Calculated properties

When Ag2LiRbTe2 in P-3m1, #164 is calculated with HSE06 hybrid DFT, the calculated lowest direct bandgap is 1.424 eV.

We ran DFT (PBEsol) on MoO12W3 in P1, #1 and found that its crystal density is 6.413 g/cm3, its avg. NN distance rNN is 1.786 Å, its lattice parameter a is 5.279 Å, its b is 5.336 Å, its c-axis length is 7.717 Å and its W–neighbour distance averaged over the 6 closest atoms is 1.925 Å.

When Hg3Mg2Se3Te2 in R3m, #160 (+3% biaxial strain in the (0001) plane) is calculated with r2SCAN meta-GGA, the lowest optical-branch frequency at the BZ center (negative for an imaginary mode) is 16.53 cm⁻¹.

We ran HSE06 hybrid DFT on Ag2GeTe2O in Cmc21 and found that its V/N is 26.9 Å³/atom.

We ran r2SCAN meta-GGA on Mg2RhAu4 in I4/mmm and found that its 300 K lattice-scattering resistivity in the basal plane is 10.97 μΩ·cm, its c-axis electron-phonon resistivity at 300 K is 19.97 μΩ·cm, its e-ph coupling constant is 0.232 and its 300 K electron mean free path is 13.19 nm.

When beta-AlNi is calculated with DFT (PBEsol), the bulk elastic modulus is 174 GPa. Experiment gives it a bulk modulus of 166 GPa.

When Al3LaNi in I4mm, #107 is calculated with DFT (PBEsol), the heat of formation is -0.54 eV per atom.

When PbSi7C2Ge6 in Imm2 (+1.6% uniaxial strain along [001], other dimensions held) is calculated with WC, the DOS within ~0.4 eV of EF is 0.230 states/eV per atom.

When Na2LiPb in F-43m is calculated with DFT (PBEsol) (remark: doubtful), the V/N is 24.8 Å³/atom.

When SrAlGa4 in P6/mmm is calculated with PET-OMAD-S (machine-learned potential), the shear modulus (VRH average) is 20.49 GPa, the VRH-averaged elastic modulus E is 53.89 GPa, the Voigt-Reuss-Hill Poisson ratio ν_VRH is 0.315, the speed of sound (longitudinal, polycrystalline) is 3.745 km/s, the transverse sound velocity vt of the polycrystalline aggregate is 1.946 km/s and the Debye temperature from elastic constants is 238.4 K.

We ran DFT-LDA on Ba3SSe2 in P-3m1, #164 and found that its CBM effective mass is 0.38 m₀.

We ran HSE06 hybrid DFT on MgSbO2F in P21/m (+2% uniaxial strain along [001], other dimensions held) and found that its calculated lowest direct bandgap is 4.815 eV.

When NiPdSi2 in Pmn21, #31 (on the lattice of CoNiSi2) is calculated with r2SCAN meta-GGA, the DOS within ~0.2 eV of EF is 0.252 states/eV per atom.

When BaSr3Mg2Sb2As2 in Cm is calculated with MS1, the hole effective mass (harmonic mean over directions) is 0.454 m₀.

We ran ωB97X on O2SeY2 in P-3m1, #164 (-3% uniaxial strain along [11-20], other dimensions held) and found that its calculated lowest direct bandgap is 7.828 eV.

We ran MS2 on ScPdGa5 in P4/mmm and found that its V/N is 17.0 Å³/atom.

When Al2TaW in Pm, #6 is calculated with HSE06 hybrid DFT, the bulk elastic modulus is 185 GPa.

When SrPb2Bi in P4/mmm (+0.8% biaxial strain in the (110) plane) is calculated with HSE06 hybrid DFT, the calculated E_gap is 0.00 eV.

We ran optB88-vdW on Mg6CdZn in I4/mmm (remark: doubtful: it includes the strain energy of another functional's geometry) and found that its heat of formation is -0.02 eV per atom.

When Si2VW in P-6m2, #187 is calculated with r2SCAN meta-GGA, the V/N is 14.0 Å³/atom.

We ran HSE06 hybrid DFT on Al2PtRu in Pmmm, #47 and found that its calculated E_gap is 0.00 eV.

When Cd4Se5Zn in I-4m2, #119 is calculated with PET-OMAD-S (machine-learned potential) (remark: without LO-TO splitting), the highest optical phonon frequency at Γ is 209 cm⁻¹.

When AgAuY2 in Fm-3m, #225 is calculated with PET-OMAD-S (machine-learned potential), the shear modulus (VRH average) is 30.91 GPa, the VRH-averaged elastic modulus E is 82.10 GPa, the ω_max(Γ) of the simulation cell is 158.3 cm⁻¹, the energy of mixing ΔE_mix (reference states: YAg and YAu, both in space group Pm-3m) is -5.214 meV per atom, the Voigt-Reuss-Hill Poisson ratio ν_VRH is 0.328 and the speed of sound (longitudinal, polycrystalline) is 3.686 km/s.

We ran HSE06 hybrid DFT on Au2CuZn3 in P4/mmm, #123 and found that its V/N is 15.0 Å³/atom.

When CdO2Zn in I-42d, #122 is calculated with r2SCAN0+SOC, the calculated lowest direct bandgap is 2.392 eV.

When Pb7Se8Sn in P4/mmm, #123 is calculated with PET-OMat-S (machine-learned potential), the V/N is 29.8 Å³/atom.

We ran HISS on CdMg2S2Se in R3m (at 4 GPa) and found that its calculated lowest direct bandgap is 3.188 eV.

When MgHfF6 in C2/m is calculated with SevenNet-0 (machine-learned potential) (remark: doubtful), the heat of formation is -3.74 eV per atom.

We ran DFT (PBEsol) on NbSbW2 in P42/mmc, #131 and found that its bulk resistivity at room temperature is 19.9 μΩ·cm.

We ran DD-r2SCANH on CsYS2 in P63/mmc and found that its calculated lowest direct bandgap is 4.444 eV.

When BaC2Ru2 in I4/mmm, #139 is calculated with HSE06 hybrid DFT, the heat of formation is 0.04 eV per atom.

We ran HSE06 hybrid DFT on NbRu2Cu in P4/mmm and found that its V/N is 13.8 Å³/atom.